DFT results

Zr3In2Al (#123) by r²SCAN (remark: metallic, and in good metals electrons carry most of the heat) -> Wiedemann–Franz electronic thermal conductivity at 300 K 38 W/(m K), K/μ 1.79, longitudinal sound velocity 5.08 km s⁻¹, transverse speed of sound 2.88 km s⁻¹, average sound speed v_avg 3.20 km s⁻¹, T_Debye 345 K, amorphous limit of the lattice thermal conductivity 0.79 W/(m K)
ordered CoGa0.5Al0.5 (#123) by r²SCAN (remark: metallic, and in good metals electrons carry most of the heat) -> Wiedemann–Franz electronic thermal conductivity at 300 K 150 W/(m K), K/μ 1.70, longitudinal sound velocity 6.51 km s⁻¹, transverse speed of sound 3.73 km s⁻¹, average sound speed v_avg 4.15 km s⁻¹, T_Debye 547 K, amorphous limit of the lattice thermal conductivity 1.5 W/(m K)
La4Pd12Cu (#229) by r²SCAN (remark: metallic, and in good metals electrons carry most of the heat) -> Wiedemann–Franz electronic thermal conductivity at 300 K 70 W/(m K), K/μ 3.65, longitudinal sound velocity 4.06 km s⁻¹, transverse speed of sound 1.82 km s⁻¹, average sound speed v_avg 2.05 km s⁻¹, T_Debye 231 K, amorphous limit of the lattice thermal conductivity 0.61 W/(m K)
YSc2Pd3 (#123) by r²SCAN (remark: metallic, and in good metals electrons carry most of the heat) -> Wiedemann–Franz electronic thermal conductivity at 300 K 55 W/(m K), K/μ 3.02, longitudinal sound velocity 4.71 km s⁻¹, transverse speed of sound 2.26 km s⁻¹, average sound speed v_avg 2.54 km s⁻¹, T_Debye 283 K, amorphous limit of the lattice thermal conductivity 0.72 W/(m K)
ScRhPdCu (#47) by r²SCAN (remark: metallic, and in good metals electrons carry most of the heat) -> Wiedemann–Franz electronic thermal conductivity at 300 K 56 W/(m K), K/μ 2.48, longitudinal sound velocity 5.26 km s⁻¹, transverse speed of sound 2.69 km s⁻¹, average sound speed v_avg 3.01 km s⁻¹, T_Debye 367 K, amorphous limit of the lattice thermal conductivity 0.99 W/(m K)
Zr2TaC2 (#15) by r²SCAN (remark: metallic, and in good metals electrons carry most of the heat) -> Wiedemann–Franz electronic thermal conductivity at 300 K 29 W/(m K), K/μ 1.47, longitudinal sound velocity 6.46 km s⁻¹, transverse speed of sound 3.86 km s⁻¹, average sound speed v_avg 4.27 km s⁻¹, T_Debye 518 K, amorphous limit of the lattice thermal conductivity 1.3 W/(m K)
HfTi3CN3 (Pm-3m) by r²SCAN (remark: metallic, and in good metals electrons carry most of the heat) -> Wiedemann–Franz electronic thermal conductivity at 300 K 42 W/(m K), K/μ 1.41, longitudinal sound velocity 8.49 km s⁻¹, transverse speed of sound 5.12 km s⁻¹, average sound speed v_avg 5.66 km s⁻¹, T_Debye 776 K, amorphous limit of the lattice thermal conductivity 2.2 W/(m K)
Hf2NbSb (#123) by r²SCAN (remark: metallic, and in good metals electrons carry most of the heat) -> Wiedemann–Franz electronic thermal conductivity at 300 K 30 W/(m K), K/μ 1.83, longitudinal sound velocity 4.49 km s⁻¹, transverse speed of sound 2.53 km s⁻¹, average sound speed v_avg 2.81 km s⁻¹, T_Debye 305 K, amorphous limit of the lattice thermal conductivity 0.71 W/(m K)
TaW3 (#225) by r²SCAN (remark: metallic, and in good metals electrons carry most of the heat) -> Wiedemann–Franz electronic thermal conductivity at 300 K 160 W/(m K), K/μ 2.34, longitudinal sound velocity 4.96 km s⁻¹, transverse speed of sound 2.59 km s⁻¹, average sound speed v_avg 2.90 km s⁻¹, T_Debye 340 K, amorphous limit of the lattice thermal conductivity 0.88 W/(m K)
PtSi2 (#58) by r²SCAN (remark: metallic, and in good metals electrons carry most of the heat) -> Wiedemann–Franz electronic thermal conductivity at 300 K 27 W/(m K), K/μ 2.03, longitudinal sound velocity 5.55 km s⁻¹, transverse speed of sound 3.02 km s⁻¹, average sound speed v_avg 3.37 km s⁻¹, T_Debye 399 K, amorphous limit of the lattice thermal conductivity 1.0 W/(m K)
SrRhSn (#129) by r²SCAN+rVV10 (remark: metallic, and in good metals electrons carry most of the heat) -> κe at 300 K (Wiedemann–Franz, r2SCAN) 20 W/(m K), K/μ 1.95, longitudinal sound velocity 3.77 km s⁻¹, transverse speed of sound 2.08 km s⁻¹, average sound speed v_avg 2.32 km s⁻¹, T_Debye 235 K, amorphous limit of the lattice thermal conductivity 0.51 W/(m K)
WMoRhIr (Pmmm) by r²SCAN (remark: metallic, and in good metals electrons carry most of the heat) -> Wiedemann–Franz electronic thermal conductivity at 300 K 97 W/(m K), K/μ 1.80, longitudinal sound velocity 5.91 km s⁻¹, transverse speed of sound 3.34 km s⁻¹, average sound speed v_avg 3.71 km s⁻¹, T_Debye 451 K, amorphous limit of the lattice thermal conductivity 1.2 W/(m K)
TiAgZnIn (#99) by r²SCAN (remark: metallic, and in good metals electrons carry most of the heat) -> Wiedemann–Franz electronic thermal conductivity at 300 K 34 W/(m K), K/μ 2.19, longitudinal sound velocity 4.51 km s⁻¹, transverse speed of sound 2.40 km s⁻¹, average sound speed v_avg 2.68 km s⁻¹, T_Debye 308 K, amorphous limit of the lattice thermal conductivity 0.77 W/(m K)
WMoRuRh (#47) by r²SCAN (remark: metallic, and in good metals electrons carry most of the heat) -> Wiedemann–Franz electronic thermal conductivity at 300 K 73 W/(m K), K/μ 2.13, longitudinal sound velocity 6.03 km s⁻¹, transverse speed of sound 3.24 km s⁻¹, average sound speed v_avg 3.61 km s⁻¹, T_Debye 440 K, amorphous limit of the lattice thermal conductivity 1.2 W/(m K)
Mg2Ni3Si Laves phase by r²SCAN (remark: metallic, and in good metals electrons carry most of the heat) -> Wiedemann–Franz electronic thermal conductivity at 300 K 55 W/(m K), K/μ 1.69, longitudinal sound velocity 6.80 km s⁻¹, transverse speed of sound 3.91 km s⁻¹, average sound speed v_avg 4.35 km s⁻¹, T_Debye 551 K, amorphous limit of the lattice thermal conductivity 1.5 W/(m K)
V5RhSi2 (#115) by r²SCAN (remark: metallic, and in good metals electrons carry most of the heat) -> Wiedemann–Franz electronic thermal conductivity at 300 K 17 W/(m K), K/μ 1.72, longitudinal sound velocity 7.66 km s⁻¹, transverse speed of sound 4.38 km s⁻¹, average sound speed v_avg 4.87 km s⁻¹, T_Debye 621 K, amorphous limit of the lattice thermal conductivity 1.7 W/(m K)
PdPtSi (P-62m) by r²SCAN (remark: metallic, and in good metals electrons carry most of the heat) -> κe at 300 K (Wiedemann–Franz, PBEsol) 35 W/(m K), K/μ 3.83, longitudinal sound velocity 4.75 km s⁻¹, transverse speed of sound 2.09 km s⁻¹, average sound speed v_avg 2.36 km s⁻¹, T_Debye 288 K, amorphous limit of the lattice thermal conductivity 0.84 W/(m K)
SrMgAu5 (#119) by r²SCAN (remark: metallic, and in good metals electrons carry most of the heat) -> Wiedemann–Franz electronic thermal conductivity at 300 K 32 W/(m K), K/μ 3.92, longitudinal sound velocity 3.13 km s⁻¹, transverse speed of sound 1.37 km s⁻¹, average sound speed v_avg 1.54 km s⁻¹, T_Debye 169 K, amorphous limit of the lattice thermal conductivity 0.44 W/(m K)
TmOs2Si2 (#139) by r²SCAN (remark: metallic, and in good metals electrons carry most of the heat) -> Wiedemann–Franz electronic thermal conductivity at 300 K 37 W/(m K), K/μ 2.10, longitudinal sound velocity 4.98 km s⁻¹, transverse speed of sound 2.69 km s⁻¹, average sound speed v_avg 3.00 km s⁻¹, T_Debye 351 K, amorphous limit of the lattice thermal conductivity 0.89 W/(m K)
Heusler ScCu2Ga (Fm-3m) by r²SCAN (remark: metallic, and in good metals electrons carry most of the heat) -> Wiedemann–Franz electronic thermal conductivity at 300 K 42 W/(m K), K/μ 2.60, longitudinal sound velocity 5.09 km s⁻¹, transverse speed of sound 2.57 km s⁻¹, average sound speed v_avg 2.88 km s⁻¹, T_Debye 352 K, amorphous limit of the lattice thermal conductivity 0.96 W/(m K)
α-YC2 by r²SCAN (remark: metallic, and in good metals electrons carry most of the heat) -> Wiedemann–Franz electronic thermal conductivity at 300 K 51 W/(m K), K/μ 2.55, longitudinal sound velocity 6.37 km s⁻¹, transverse speed of sound 3.23 km s⁻¹, average sound speed v_avg 3.62 km s⁻¹, T_Debye 448 K, amorphous limit of the lattice thermal conductivity 1.2 W/(m K)
gamma''-NbNi3 by r²SCAN (remark: metallic, and in good metals electrons carry most of the heat) -> Wiedemann–Franz electronic thermal conductivity at 300 K 66 W/(m K), K/μ 2.39, longitudinal sound velocity 6.22 km s⁻¹, transverse speed of sound 3.22 km s⁻¹, average sound speed v_avg 3.61 km s⁻¹, T_Debye 469 K, amorphous limit of the lattice thermal conductivity 1.3 W/(m K)
Ta2W4Mo (#166) by r²SCAN (remark: metallic, and in good metals electrons carry most of the heat) -> Wiedemann–Franz electronic thermal conductivity at 300 K 140 W/(m K), K/μ 2.26, longitudinal sound velocity 5.07 km s⁻¹, transverse speed of sound 2.68 km s⁻¹, average sound speed v_avg 2.99 km s⁻¹, T_Debye 351 K, amorphous limit of the lattice thermal conductivity 0.90 W/(m K)
ordered Ta0.6Nb0.4 (#139) by r²SCAN (remark: metallic, and in good metals electrons carry most of the heat) -> Wiedemann–Franz electronic thermal conductivity at 300 K 41 W/(m K), K/μ 3.68, longitudinal sound velocity 4.42 km s⁻¹, transverse speed of sound 1.97 km s⁻¹, average sound speed v_avg 2.23 km s⁻¹, T_Debye 253 K, amorphous limit of the lattice thermal conductivity 0.68 W/(m K)